Computed values

V3BaO8 (P21/m) was studied in r2SCAN+U, where its shear modulus μ equals 32.8 GPa and its modulus of elasticity in tension equals 86 GPa.